First-principles data

vdW-DF2 predicts that a neutral missing B atom (V(B)) (next to 2 N and 2 P) in B5N4P (space group Imm2) (70-atom supercell, elemental reference states) (remark: doubtful: it includes the strain energy of another functional's geometry) has a defect formation enthalpy ΔH_f of -0.85 eV. HSE06 predicts that a neutral missing P atom (V(P)) (site 3 of 4) in In2AlP2As (space group Cm) (36-atom supercell, elemental reference states) (remark: doubtful: it includes the strain energy of another functional's geometry) has a defect formation enthalpy ΔH_f of 3.16 eV.